Simulation summary

1. bixbyite In2O3 [Ia-3], Ga on In's site next to Ti on In's site: PBE0 binding energy Eb (energy cost of separating the pair) for (Ga_In-Ti_In)^{+2} formed from Ga_In^{+1} + Ti_In^{+1} 0.14 eV, binding energy Eb (energy cost of separating the pair) for (Ga_In-Ti_In)^{+1} formed from Ga_In^{0} + Ti_In^{+1} 0.01 eV
2. indium gallium zinc oxide InGaZnO4 [P2/m], Zn-N pair (Zn_Ga–N_O), ordered alloy: HSE06 hybrid DFT (remark: N_O–Zn_Ga(+3) may not be converged; N_O(+4) may not be converged) binding energy Eb (energy cost of separating the pair) for (N_O-Zn_Ga)^{+3} formed from N_O^{+4} + Zn_Ga^{-1} 1.73 eV
3. monoclinic HfO2 [P2_1/c], F-Ca pair (F_i–Ca_Hf): HSE06 hybrid DFT (remark: Ca_Hf–F_i can rearrange into a lower defect; F_i can rearrange into a lower defect) binding energy Eb (energy cost of separating the pair) for (Ca_Hf-F_i)^{-3} formed from Ca_Hf^{-2} + F_i^{-1} 0.12 eV
4. ordered Hf0.5Zr0.5O2 [Pc], Ti-F pair (Ti_Hf–F_O), ordered alloy: HSE06 hybrid DFT (remark: the host may rearrange around Ti_Hf(+2)) binding energy Eb (energy cost of separating the pair) for Fermi level at the host's own trapped hole's level 0.09 eV
5. gallium nitride GaN, In-In pair (In_Ga–In_Ga): HSE06 hybrid DFT binding energy Eb (energy cost of separating the pair) for (In_Ga-In_Ga)^{0} formed from In_Ga^{0} + In_Ga^{0} -0.06 eV
6. monoclinic ZrO2 [P2_1/c], Y-Y pair (Y_Zr–Y_Zr): PBE0 binding energy Eb (energy cost of separating the pair) for (Y_Zr-Y_Zr)^{0} formed from Y_Zr^{0} + Y_Zr^{0} 1.16 eV, binding energy Eb (energy cost of separating the pair) for (Y_Zr-Y_Zr)^{-2} formed from Y_Zr^{-1} + Y_Zr^{-1} -0.15 eV
7. zinc oxide ZnO, Na-Na pair (Na_Zn–Na_Zn): HSE06 hybrid DFT (remark: a level of Na_Zn may be missing) binding energy Eb (energy cost of separating the pair) for Fermi energy at the valence band edge 0.47 eV, binding energy Eb (energy cost of separating the pair) for Fermi energy at mid-gap -0.57 eV, binding energy Eb (energy cost of separating the pair) for Fermi energy at the conduction band edge -0.57 eV, binding energy Eb (energy cost of separating the pair) for neutral pair from neutral constituents 0.47 eV
8. alpha-Al2O3, N-F pair (N_O–F_O): PBE0 binding energy Eb (energy cost of separating the pair) for (F_O-N_O)^{+3} formed from F_O^{+1} + N_O^{+2} -0.60 eV, binding energy Eb (energy cost of separating the pair) for (F_O-N_O)^{+2} formed from F_O^{+1} + N_O^{+1} -0.15 eV, binding energy Eb (energy cost of separating the pair) for (F_O-N_O)^{+1} formed from F_O^{+1} + N_O^{0} 0.15 eV, binding energy Eb (energy cost of separating the pair) for (F_O-N_O)^{0} formed from F_O^{+1} + N_O^{-1} 0.73 eV, binding energy Eb (energy cost of separating the pair) for (F_O-N_O)^{-2} formed from F_O^{-1} + N_O^{-1} -0.06 eV
9. α-quartz SiO2 [P3_221], F-Zr pair (F_i–Zr_Si): HSE06 hybrid DFT (remark: Zr_Si–F_i(+1) can rearrange into a lower defect; Zr_Si–F_i can rearrange into a lower defect; the host may rearrange around Zr_Si–F_i(+1); F_i(+1) can rearrange into a lower defect; F_i can rearrange into a lower defect) binding energy Eb (energy cost of separating the pair) for Fermi energy at the valence band edge 0.82 eV
10. wurtzite AlN [P63mc], Y on Al's site next to Zr on Al's site: HSE06 hybrid DFT binding energy Eb (energy cost of separating the pair) for (Y_Al-Zr_Al)^{+1} formed from Y_Al^{0} + Zr_Al^{+1} 0.00 eV, binding energy Eb (energy cost of separating the pair) for (Y_Al-Zr_Al)^{0} formed from Y_Al^{0} + Zr_Al^{0} 0.25 eV, binding energy Eb (energy cost of separating the pair) for (Y_Al-Zr_Al)^{-1} formed from Y_Al^{0} + Zr_Al^{-1} 0.54 eV
11. 4H-SiC [P63mc], B on Si's site next to S on C's site: r2SCAN meta-GGA binding energy Eb (energy cost of separating the pair) for (B_Si-S_C)^{+1} formed from B_Si^{-1} + S_C^{+2} 2.19 eV, binding energy Eb (energy cost of separating the pair) for (B_Si-S_C)^{0} formed from B_Si^{-1} + S_C^{+1} 1.70 eV
12. 2H-MoS2 [P63/mmc], O on S's site next to interstitial H: HSE06 hybrid DFT binding energy Eb (energy cost of separating the pair) for (O_S-H_i)^{+1} formed from O_S^{0} + H_i^{+1} 0.96 eV, binding energy Eb (energy cost of separating the pair) for (O_S-H_i)^{0} formed from O_S^{0} + H_i^{0} 0.90 eV
13. zircon (ZrSiO4), vacancy-La pair (V_O–La_Zr): HSE06 hybrid DFT binding energy Eb (energy cost of separating the pair) for Fermi energy at the valence band edge 0.69 eV, binding energy Eb (energy cost of separating the pair) for Fermi energy at mid-gap 1.18 eV, binding energy Eb (energy cost of separating the pair) for Fermi level at the host's own trapped electron's level -0.21 eV, binding energy Eb (energy cost of separating the pair) for neutral pair from neutral constituents 3.48 eV
14. hexagonal La2O3 [P-3m1], N-N pair (N_O–N_O): HSE06 hybrid DFT (remark: a level of N_O–N_O may be missing) binding energy Eb (energy cost of separating the pair) for (N_O-N_O)^{-2} formed from N_O^{-1} + N_O^{-1} -0.14 eV
15. indium phosphide InP, Si-O pair (Si_In–O_P): HSE06 hybrid DFT binding energy Eb (energy cost of separating the pair) for (O_P-Si_In)^{+2} formed from O_P^{+1} + Si_In^{+1} 0.28 eV, binding energy Eb (energy cost of separating the pair) for (O_P-Si_In)^{0} formed from O_P^{0} + Si_In^{+1} + e⁻ 1.18 eV
16. zinc blende Si0.5Ge0.5, O-vacancy pair (O_i–V_Ge), ordered alloy: r2SCAN meta-GGA (remark: v_Ge–O_i can rearrange into a lower defect; v_Ge(0) can rearrange into a lower defect) binding energy Eb (energy cost of separating the pair) for (V_Ge-O_i)^{0} formed from V_Ge^{0} + O_i^{0} 2.51 eV